Computed values

Q: What does DFT-LDA give for Ni2SbZn [Fm-3m, cubic]?
A: The density of states N(E) averaged over approximately EF ± 0.2 eV is 0.341 states/eV per atom, the average vF is 7.073 10⁵ m/s, the Voigt–Reuss–Hill shear modulus is 32.82 GPa, the modulus of elasticity (Hill average) is 92.53 GPa, the second-order elastic constant C11 is 193.1 GPa and the second-order elastic constant C12 is 159.1 GPa.

Task: estimate the r2SCAN meta-GGA result for PtRhSi [F-43m].
Answer: density of states N(E) averaged over approximately EF ± 0.2 eV 0.317 states/eV per atom, average vF 9.303 10⁵ m/s, direction-averaged ωp 7.169 eV and ⟨ρλ⟩ (orientational average) 9.438 10⁻¹⁶ Ω m²

Task: estimate the HSE06 hybrid DFT result for cobalt disilicide (CoSi2) [I4/mcm, tetragonal] (P = 6 GPa).
Answer: density of states N(E) averaged over approximately EF ± 0.2 eV 0.234 states/eV per atom

Task: estimate the WC result for Ti2SnN [R-3m].
Answer: density of states N(E) averaged over approximately EF ± 0.2 eV 0.712 states/eV per atom and average vF 3.807 10⁵ m/s

Task: estimate the vdW-DF3-opt2 result for Ca4Ru [Pm-3m].
Answer: density of states N(E) averaged over approximately EF ± 0.2 eV 0.932 states/eV per atom, Voigt–Reuss–Hill shear modulus 14.91 GPa, modulus of elasticity (Hill average) 38.08 GPa, second-order elastic constant C11 59.34 GPa, second-order elastic constant C12 13.06 GPa and second-order elastic constant C44 11.02 GPa

Task: estimate the DFT (PBEsol) result for PdRh2Ti [P4/mmm, tetragonal].
Answer: density of states N(E) averaged over approximately EF ± 0.2 eV 0.784 states/eV per atom, average vF 4.084 10⁵ m/s, Voigt–Reuss–Hill shear modulus 131.8 GPa, modulus of elasticity (Hill average) 334.9 GPa, second-order elastic constant C11 371.8 GPa and second-order elastic constant C12 169.1 GPa

Task: estimate the HSE06 hybrid DFT result for AuMo [Pmmn, orthorhombic] (with the lattice vectors of TaAu).
Answer: density of states N(E) averaged over approximately EF ± 0.2 eV 0.572 states/eV per atom

Q: What does r2SCAN meta-GGA give for Pt2Ti3W [P4/mmm, tetragonal]?
A: The density of states N(E) averaged over approximately EF ± 0.2 eV is 0.837 states/eV per atom, the direction-averaged ωp is 4.635 eV, the unscreened plasma energy in the basal plane is 4.965 eV, the free-carrier plasma energy in the c direction is 3.890 eV, the ⟨ρλ⟩ (orientational average) is 9.729 10⁻¹⁶ Ω m² and the bulk resistivity × MFP, basal plane is 8.295 10⁻¹⁶ Ω m².

Q: What does DFT (PBEsol) give for C5Si3TiW [P3m1, trigonal] (-0.8% [11-20] uniaxial strain) (remark: doubtful: the cells may differ in a second way, such as a distortion that only some of them made, so their differences needn't come from the stated change)?
A: The density of states N(E) averaged over approximately EF ± 0.2 eV is 0.270 states/eV per atom, the energy relative to the unstrained structure is -1.080 meV atom⁻¹ and the uniaxial stress σ (positive in tension) is -1.243 GPa.

Task: estimate the HSE06 hybrid DFT result for CaCoIrSi2 [I-4m2, tetragonal].
Answer: density of states N(E) averaged over approximately EF ± 0.2 eV 0.224 states/eV per atom, Voigt–Reuss–Hill shear modulus 96.37 GPa, modulus of elasticity (Hill average) 233.8 GPa, second-order elastic constant C11 284.4 GPa, second-order elastic constant C12 84.34 GPa and second-order elastic constant C13 72.50 GPa

Task: estimate the vdW-DF3-opt2 result for WAl3 [Pm-3m] (on the lattice of TiAl3).
Answer: density of states N(E) averaged over approximately EF ± 0.2 eV 0.794 states/eV per atom and average vF 4.026 10⁵ m/s

Q: What does DFT (PBEsol) give for PbSi3Sn4 [R3m, rhombohedral] (with the lattice vectors of Sn4GeSi3)?
A: The density of states N(E) averaged over approximately EF ± 0.2 eV is 0.182 states/eV per atom.

Task: estimate the DFT (PBEsol) result for CaInZn2 [Fm-3m, cubic].
Answer: density of states N(E) averaged over approximately EF ± 0.2 eV 0.317 states/eV per atom, Voigt–Reuss–Hill shear modulus 25.27 GPa, modulus of elasticity (Hill average) 65.21 GPa, second-order elastic constant C11 74.92 GPa, second-order elastic constant C12 40.31 GPa and second-order elastic constant C44 32.57 GPa

Q: What does r2SCAN meta-GGA give for ScZn2 [P6/mmm, hexagonal] (-3% (0001) biaxial strain)?
A: The density of states N(E) averaged over approximately EF ± 0.2 eV is 0.547 states/eV per atom, the average vF is 5.437 10⁵ m/s, the energy relative to the unstrained structure is 21.64 meV atom⁻¹ and the mean in-plane normal stress in the tension-positive convention is -7.161 GPa.

Q: What does AM05 give for Co3CuAl2 [P4mm] (+3% biaxial strain in the (001) plane)?
A: The density of states N(E) averaged over approximately EF ± 0.2 eV is 0.790 states/eV per atom, the spin polarization ratio near the Fermi energy is -33.31 %, the largest single-site spin moment (m_max) is 1.320 μ_B, the energy relative to the unstrained structure is 9.788 meV atom⁻¹ and the mean in-plane normal stress in the tension-positive convention is 4.299 GPa.

Q: What does DFT (PBEsol) give for Al2CuMo [P4/mmm, tetragonal]?
A: The density of states N(E) averaged over approximately EF ± 0.2 eV is 0.635 states/eV per atom, the average vF is 3.253 10⁵ m/s, the spin polarization ratio near the Fermi energy is 4.47 %, the Voigt–Reuss–Hill shear modulus is 80.60 GPa, the modulus of elasticity (Hill average) is 207.4 GPa and the second-order elastic constant C11 is 221.6 GPa.

Task: estimate the mBEEF result for Ca2N2PdPt [Pmmm, orthorhombic].
Answer: density of states N(E) averaged over approximately EF ± 0.2 eV 0.367 states/eV per atom

Q: What does vdW-DF-cx give for TaNb7 [P4/mmm] (on the lattice of TaW7)?
A: The density of states N(E) averaged over approximately EF ± 0.2 eV is 1.349 states/eV per atom.

Q: What does DFT-LDA give for AlCu2Hf [Fm-3m, cubic] (with the lattice vectors of TiCu2Al)?
A: The density of states N(E) averaged over approximately EF ± 0.2 eV is 0.272 states/eV per atom and the average vF is 8.048 10⁵ m/s.

Task: estimate the DFT (PBEsol) result for metallic rhodium (Rh) [R-3m, rhombohedral].
Answer: density of states N(E) averaged over approximately EF ± 0.2 eV 1.478 states/eV per atom and average vF 4.102 10⁵ m/s

Q: What does DFT-LDA give for CaYZn4 [Immm, orthorhombic]?
A: The density of states N(E) averaged over approximately EF ± 0.2 eV is 0.610 states/eV per atom.

Task: estimate the WC result for SrPt3P [I4mm] (on the lattice of CaPt3P).
Answer: density of states N(E) averaged over approximately EF ± 0.2 eV 0.609 states/eV per atom

Q: What does DFT (PBEsol) give for CoCuPd8 [Cmmm, orthorhombic]?
A: The density of states N(E) averaged over approximately EF ± 0.2 eV is 1.536 states/eV per atom, the spin polarization ratio near the Fermi energy is -39.41 % and the largest single-site spin moment (m_max) is 2.135 μ_B.

Q: What does SG4 give for Cu2HfAs2 [P-3m1]?
A: The density of states N(E) averaged over approximately EF ± 0.2 eV is 0.153 states/eV per atom.

Task: estimate the HSE06 hybrid DFT result for TaWN [P4/nmm].
Answer: density of states N(E) averaged over approximately EF ± 0.2 eV 0.217 states/eV per atom, Voigt–Reuss–Hill shear modulus 205.5 GPa, modulus of elasticity (Hill average) 516.1 GPa, second-order elastic constant C11 653.8 GPa, second-order elastic constant C12 224.7 GPa and second-order elastic constant C13 201.1 GPa

Q: What does WC give for B2 nickel monoaluminide [Pm-3m, cubic] ([110]–[001] shear strain: +3%)?
A: The density of states N(E) averaged over approximately EF ± 0.2 eV is 0.414 states/eV per atom and the average vF is 7.023 10⁵ m/s.

Q: What does r2SCAN+SOC give for IrAgCu2 [P4/mmm] (at 2.5 GPa)?
A: The density of states N(E) averaged over approximately EF ± 0.2 eV is 0.753 states/eV per atom and the average vF is 3.688 10⁵ m/s.

Task: estimate the r2SCAN meta-GGA result for MoPtRhTa [Pmmm, orthorhombic].
Answer: density of states N(E) averaged over approximately EF ± 0.2 eV 0.468 states/eV per atom and average vF 6.589 10⁵ m/s

Q: What does r2SCAN+rVV10 give for S6SnTaTi [P3m1, trigonal]?
A: The density of states N(E) averaged over approximately EF ± 0.2 eV is 0.300 states/eV per atom.

Task: estimate the DFT-LDA result for Cu5Pd3 [Cmmm, orthorhombic] (+1.6% [001] uniaxial strain).
Answer: density of states N(E) averaged over approximately EF ± 0.2 eV 0.394 states/eV per atom

Task: estimate the DFT (PBEsol) result for BPtRh2Sc [P4/mmm, tetragonal].
Answer: density of states N(E) averaged over approximately EF ± 0.2 eV 0.060 states/eV per atom, Voigt–Reuss–Hill shear modulus 94.25 GPa, modulus of elasticity (Hill average) 247.2 GPa, second-order elastic constant C11 386.8 GPa, second-order elastic constant C12 136.5 GPa and second-order elastic constant C13 120.0 GPa

Task: estimate the r2SCAN+rVV10 result for RhSn2 [Fm-3m, cubic] (-2% (001) biaxial strain).
Answer: density of states N(E) averaged over approximately EF ± 0.2 eV 0.350 states/eV per atom, average vF 8.831 10⁵ m/s, energy relative to the unstrained structure 8.295 meV atom⁻¹ and mean in-plane normal stress in the tension-positive convention -3.212 GPa